Simulation summary

According to DFT-r2SCAN, an O atom (bonded to 4 In; to 3 In and 1 Ga without the defect; 1.98 Å from the defect) at an O vacancy holding one H (charge +1; as H on metal; the missing O was bonded to 4 In; nearest metals In at 2.0 Å, In at 2.3 Å, In at 2.4 Å, In at 2.5 Å and In at 3.3 Å) in amorphous In-Ga oxide (In:Ga = 2:1) (remark: not checked against measurements; a learned potential made the glass; includes a lasting rearrangement of the glass; without the cell's charged background, about 0.2 eV higher per unit of positive charge; with the core hole its sign may differ) has an initial-state O 1s binding-energy shift (relative to its element's mean in the defect-free film) of -0.09 eV and an initial-state O 1s binding-energy shift (relative to the same atom without the defect) of -0.06 eV.